First-principles data

1. AlGa4P4Sb (#160): PET-MAD-S 1.6 (machine-learned potential) cell volume per atom 22 A^3/atom
2. Sr2STe (R-3m), on the lattice of Ba2STe: GGA-PBEsol calculated smallest valence-to-conduction band gap at the same k-point 1.972 eV
3. Y6Pt3AlGa2 (#5): GGA-PBEsol cell volume per atom 22 A^3/atom
4. Sr2SnO4 (#11): AM05 cell volume per atom 18 A^3/atom